Computed values

r2SCAN meta-GGA predicts that chi-phase Hf5Re24 has a real part of the dielectric function at 633 nm of 13 and an imaginary permittivity ε″ at 633 nm of 39. r2SCAN meta-GGA predicts that CaLaAgSi3 in Fmmm has a real part of the dielectric function at 633 nm of 11 and an imaginary permittivity ε″ at 633 nm of 13. r2SCAN meta-GGA gives tetragonal ordered Hf0.5Ti1.5Sb in I4mm a real part of the dielectric function at 633 nm of -1.1 and an imaginary permittivity ε″ at 633 nm of 15. r2SCAN meta-GGA gives trigonal Ba2Sr3In4 in P-3m1 a real part of the dielectric function at 633 nm of -6.1 and an imaginary permittivity ε″ at 633 nm of 12. r2SCAN meta-GGA gives rhombohedral Pd2AuGe4 in R-3m a real part of the dielectric function at 633 nm of -6.4 and an imaginary permittivity ε″ at 633 nm of 23. r2SCAN meta-GGA gives tetragonal CaAg8Al4 in I4/mmm a real part of the dielectric function at 633 nm of -13 and an imaginary permittivity ε″ at 633 nm of 17. r2SCAN meta-GGA predicts that monoclinic AgZnAl2 in P2/m has a real part of the dielectric function at 633 nm of -23 and an imaginary permittivity ε″ at 633 nm of 21. r2SCAN meta-GGA gives cubic V6GeAs in Pm-3 a real part of the dielectric function at 633 nm of 3.7 and an imaginary permittivity ε″ at 633 nm of 35. r2SCAN meta-GGA gives SrPt3In2 in P6/mmm a real part of the dielectric function at 633 nm of -9.0 and an imaginary permittivity ε″ at 633 nm of 13. r2SCAN+rVV10 predicts that trigonal BaLaCu2Sb2 in P-3m1 has a real part of the dielectric function at 633 nm of 6.5 and an imaginary permittivity ε″ at 633 nm of 23. r2SCAN meta-GGA gives hexagonal MgNi4B in P6/mmm a real part of the dielectric function at 633 nm of -7.8 and an imaginary permittivity ε″ at 633 nm of 19. r2SCAN meta-GGA predicts that BaSn3Ge in Cm has a real part of the dielectric function at 633 nm of -5.4 and an imaginary permittivity ε″ at 633 nm of 23. r2SCAN meta-GGA predicts that tetragonal SrAu4In6 in I-42m has a real part of the dielectric function at 633 nm of -16 and an imaginary permittivity ε″ at 633 nm of 21. r2SCAN meta-GGA gives Ta4Cr3 in P6/mmm a real part of the dielectric function at 633 nm of 4.2 and an imaginary permittivity ε″ at 633 nm of 36. r2SCAN meta-GGA gives tetragonal Hf2WNi in P4/mmm a real part of the dielectric function at 633 nm of -3.0 and an imaginary permittivity ε″ at 633 nm of 21. r2SCAN meta-GGA gives BaRh3BAs in Cmcm a real part of the dielectric function at 633 nm of 5.1 and an imaginary permittivity ε″ at 633 nm of 21. r2SCAN meta-GGA gives monoclinic Zr2Ni2Zn3 in C2/m a real part of the dielectric function at 633 nm of -5.1 and an imaginary permittivity ε″ at 633 nm of 19. r2SCAN meta-GGA gives tetragonal MgZrIr2 in P4/mmm a real part of the dielectric function at 633 nm of -0.61 and an imaginary permittivity ε″ at 633 nm of 27. r2SCAN meta-GGA predicts that tetragonal Y2RhAgC in P4/mmm has a real part of the dielectric function at 633 nm of 2.0 and an imaginary permittivity ε″ at 633 nm of 13. r2SCAN meta-GGA gives orthorhombic Pd5Ga6 in Immm a real part of the dielectric function at 633 nm of -8.2 and an imaginary permittivity ε″ at 633 nm of 15. r2SCAN meta-GGA gives tetragonal BaCu4SnP2 in P4/mmm a real part of the dielectric function at 633 nm of -1.5 and an imaginary permittivity ε″ at 633 nm of 12. r2SCAN+rVV10 gives tetragonal LaCuSb2 in P4/nmm a real part of the dielectric function at 633 nm of 7.7 and an imaginary permittivity ε″ at 633 nm of 14. r2SCAN meta-GGA gives Co5Ir4 in I4/mmm a real part of the dielectric function at 633 nm of -17 and an imaginary permittivity ε″ at 633 nm of 32. r2SCAN meta-GGA gives LaZn2Ga2 in P4/nmm a real part of the dielectric function at 633 nm of 1.2 and an imaginary permittivity ε″ at 633 nm of 25. r2SCAN meta-GGA gives orthorhombic Ta2FeCo in Amm2 a real part of the dielectric function at 633 nm of 7.5 and an imaginary permittivity ε″ at 633 nm of 30. r2SCAN meta-GGA predicts that Mg3PdIn in C2/m has a real part of the dielectric function at 633 nm of -8.0 and an imaginary permittivity ε″ at 633 nm of 22. r2SCAN meta-GGA gives tetragonal Ni5GeB in P4/mmm a real part of the dielectric function at 633 nm of -4.4 and an imaginary permittivity ε″ at 633 nm of 25. r2SCAN meta-GGA predicts that rhombohedral BaPdGe2 in R-3m has a real part of the dielectric function at 633 nm of 0.48 and an imaginary permittivity ε″ at 633 nm of 12. r2SCAN meta-GGA predicts that orthorhombic Ca3Pt2Ge3 in Cmcm has a real part of the dielectric function at 633 nm of 4.4 and an imaginary permittivity ε″ at 633 nm of 12. r2SCAN+rVV10 gives CsCl-type EuSe a real part of the dielectric function at 633 nm of 6.7 and an imaginary permittivity ε″ at 633 nm of 0.96. r2SCAN meta-GGA predicts that hexagonal EuCuAs in P6_3/mmc has a real part of the dielectric function at 633 nm of 17 and an imaginary permittivity ε″ at 633 nm of 10. r2SCAN meta-GGA predicts that rhombohedral PdAu2In2 in R-3m has a real part of the dielectric function at 633 nm of -6.6 and an imaginary permittivity ε″ at 633 nm of 15.